DFT results

Formula; Space group; Case; Theory; Remark; Atomic spin population (Voronoi partitioning) [electrons]
4H-silicon carbide; -; silicon vacancy complexed with silicon-site vanadium, 4H polytype, charge -2, spin 1/2, on the hexagonal site of Si and the quasi-cubic site of Si, about C1 symmetry, nucleus: Si with 4 C at 1.82 to 1.91 Å, 1.82 Å from the atom with the most spin; r2SCAN on HSE06 geometries; the ground state is unsure; 0.004
o-hafnium oxide; Pca21, no. 29; zirconium–zirconium defect pair (Zr(Hf)–Zr(Hf)), charge -1, spin 1/2, about C1 symmetry, nucleus: Hf with 7 O at 2.06 to 2.23 Å, 3.51 Å from the atom with the most spin; r2SCAN on HSE06 geometries; the electron may be partly the host's own; 0.015